Computed values

## Ni3FeSe4 (P-43m)
r²SCAN results
bulk modulus: 44 GPa

## Mg₂MnSe₃ (Imm2, No. 44)
r²SCAN+rVV10 results
bulk modulus: 52 GPa

## Ca₆MgIn (I4/mmm, No. 139)
r²SCAN results
bulk modulus: 23 GPa

## Y₂Si (Cmcm, No. 63)
r²SCAN results
bulk modulus: 63 GPa